Computed values

r2SCAN predicts that MgHgS2 in R3m (remark: without LO-TO splitting) has a top optical phonon of 331 cm-1. r2SCAN predicts that CaBi4O9 in P2/c (remark: without LO-TO splitting) has a top optical phonon of 624 cm-1. r2SCAN predicts that ordered Ba₁.₅Sr₀.₅Sn in Ibam (remark: without LO-TO splitting) has a top optical phonon of 137 cm-1. r²SCAN+rVV10 predicts that barium hafnium selenide (Ba₃Hf₂Se₇) in I4/mmm (remark: without LO-TO splitting) has a top optical phonon of 232 cm-1.